optB88-vdW on rev-vdW-DF2 geometries run on bare Al(111), ordered monolayer of the phosphonic acid C6H7O3P (R-PO(OH)2 → RPO3H* + ½ H2, R = phenyl) (remark: this kind of calculation missed its lab check) finished: packing density with the lowest energy per molecule (out of 3.63, 4.15 and 4.84) = 3.63 molecules/nm²
r²SCAN+rVV10 run on HNMe2 adsorbed on zinc-blende ZnS(110), with one H2S for each top Zn, a third of them split into SH and H, 0.82 intact molecules per nm² (remark: the surface is metastable, as it has a lower form; at best metastable, as a reacted form is lower in r2SCAN+rVV10) finished: deformation energy of the surface = 0.02 eV, deformation energy of the adsorbate = 0.00 eV, interaction energy of the deformed adsorbate and surface = -0.47 eV, nonlocal dispersion term of the adsorption energy = -0.22 eV
HSE06 ΔSCF on r²SCAN geometries run on zircon-type ZrSiO4, F–vacancy defect pair (F_O–V_O), charge +1, atom: O with 1 Si at 1.65 Å and 2 Zr at 2.14 to 2.25 Å, 2.4 Å from the defect (remark: such values missed their lab check) finished: core-level O 1s binding-energy shift (relative to the perfect crystal) = 0.43 eV
RPBE run on Cu interstitial transport along the (10-12) twin in WC-structured TaN (remark: not checked against measurements; a path might leave an antisite behind) finished: migration barrier in the easiest direction minus the bulk's = -3.39 eV, migration barrier in the easiest direction minus the bulk's, plus the segregation energy = -8.28 eV
PBEsol run on a single Co adatom on Cu(100) with a quarter monolayer of S (remark: the same calculation in r2SCAN+rVV10 missed its lab check on metal adatoms; the added element's arrangement is assumed) finished: adsorption energy from the free atom (negative if bound) = -4.387 eV
r²SCAN+rVV10 run on two Mg atoms substituting for Zn, paired, at the 180° domain wall on (21-30) in wurtzite ZnO, array of kinks spaced 2.5 cells apart on an IDB*, wall moves as the kinks move, defect of charge 0 with its members at (0.333, 0.667, 0) and (-0.667, -0.333, 0) of the non-polar parent cell, wall area 89 Å²/defect finished: shortest bond of Mg (at its best place at the wall) = 1.94 Å, Bader charge of Mg (at its best place at the wall) = 1.74 e, shortest bond of Mg (in its preferred domain) = 1.95 Å, Bader charge of Mg (in its preferred domain) = 1.74 e
rev-vdW-DF2 run on (111) face of bare platinum, ordered monolayer of the sulfonic acid C10H5F17O3S (R-SO3H → RSO3* + ½ H2, R = 1H,1H,2H,2H-perfluorodecyl), 3 molecules per square nanometre, with 1 in the computational cell (remark: this kind of calculation missed its lab check; such changes were mostly too negative) finished: change in work function on coating = -0.23 eV
r2SCAN run on vacancy on the Ga site near the interface of Si3N4 on both polar surfaces of Al0.25Ga0.75N, 3.2 Å from interface 1 toward the Al0.25Ga0.75N bulk, metal-polar (0001) Al0.25Ga0.75N/Si3N4 boundary, bonds to 4 N (remark: one site in one model; a metastable level in HSE06; the defect moves or rebonds away from this site; includes a wider rearrangement of the stack; a broken-symmetry spin state; the same calculation in HSE06 missed its lab check) finished: transition level above valence band of Al0.25Ga0.75N (+2/+1) = 0.41 eV
r²SCAN+rVV10//rev-vdW-DF2 run on reaction Al(CH3CH(CH2)CH3)(N(CH3)2)* → Al(N(CH3)2)* + CH3CH(CH2)CH3* on Al-terminated D023-ZrAl3(110) (remark: the same calculation in rev-vdW-DF2 missed its lab check) finished: activation barrier from the adsorbed reactant = 0.84 eV
HSE06 ΔSCF on r²SCAN geometries run on rutile TiO2 [P42/mnm], Rh on Ti's site, charge -1, atom: O with 2 Ti at 1.92 Å and 1 Rh at 2.00 Å, 2.0 Å from the defect (remark: such values missed their lab check) finished: core-level O 1s binding-energy shift (relative to the perfect crystal) = 0.12 eV
HISS run on wurtzite GaN [P63mc], O on N's site next to interstitial H, net spin 0 μB at charge +2 and 1 μB at charge +1, in a metastable form at charge +2 (remark: one charge is never the lowest (negative U); the pair isn't bound at some charges; this method missed its lab check) finished: transition level above valence band (+2/+1) = 3.38 eV, transition level below conduction band (+2/+1) = 0.68 eV
HSE06 run on BN (boron nitride) [F-43m], F–vacancy pair moving on the N sublattice, path: the lowest for long-range travel, charge +3 (remark: the pair may not be bound; a rival form or path lies close; not checked against measurements) finished: lowest principal value of the saddle's elastic dipole less the ground state's orientation average (positive if it expands the crystal) = -9.1 eV, middle principal value of the saddle's elastic dipole less the ground state's orientation average (positive if it expands the crystal) = -1.4 eV, highest principal value of the saddle's elastic dipole less the ground state's orientation average (positive if it expands the crystal) = 35.7 eV
r²SCAN+rVV10 run on ordered Mg0.5Zn0.5Se [P-4m2], substitutional In on the Zn site, alloy with ordered site occupancies finished: unpaired electrons (charge +1) = 0.0, unpaired electrons (charge 0) = 1
rev-vdW-DF2 run on CH3CH(CH3)OH on Ir(111) with 2.9 preadsorbed PF3 per nm², A = 1.03 nm² (remark: this method missed its lab check on clean surfaces) finished: adsorption energy (negative if bound) = -0.94 eV, change in adsorption energy from the clean surface (positive if weaker) = -0.07 eV
PBEsol run on one adsorbed Mo atom at a step along the close-packed direction of Mo(110) with an alternating Mo–Ni edge (remark: the same calculation in r2SCAN+rVV10 missed its lab check on barriers; the adatom is metastable, as it's lower once it enters or rearranges the surface; the added element's arrangement is assumed) finished: barrier for descending the step by exchange, from its upper edge = 0.353 eV, Ehrlich-Schwoebel barrier by exchange (descent saddle less terrace saddle) = 0.183 eV
HSE06 run on C_O-F complex near the a-HfO2/a-InGaZnO4 interface, distance from interface 1 into the amorphous InGaZnO4: 0.9 Å (remark: one site in one model; includes a wider rearrangement of the stack; not checked against measurements) finished: binding energy (positive if bound) relative to a free F atom (charge +2 before and after) = 2.60 eV, binding energy (positive if bound) relative to a free F atom (charge +1 before and after) = 4.45 eV, binding energy (positive if bound) relative to a free F atom (charge 0 before and after) = 2.67 eV